Calculated properties

hafnium carbide HfC (#225), Co diffusion via vacancies, on the C sublattice, in a pair with one C vacancy; optB86b-vdW on r2SCAN geometries (remark: not checked against measurements); solute–vacancy binding energy (positive = attractive): 0.10 eV
interstitial C near the interface of Al2O3 on 4H-SiC(0001), 1.7 Å into the amorphous Al2O3 from interface 2, the C face, (000-1), of 4H-SiC against Al2O3, bonded to 1 Al + 2 O at charge 0, bonded to 2 Al + 1 O at charge -4; HSE06 (remark: one site in one model; includes a wider rearrangement of the stack; its rebonding leaves an atom further out short of a bond; involves a charge that breaks a bond of the interface's own; the defect moves or rebonds away from this site; not converged with the cell's size; this method missed its lab check; includes rebonding); vertical -1 → -2 trap level referenced to the VBM of 4H-SiC: 2.60 eV; E(q = -2, geometry of q = -1) − E(q = -2, relaxed geometry): 1.47 eV; mass-weighted structural difference between the equilibrium geometries in charge states -1 and -2: 16.3 amu^½ Å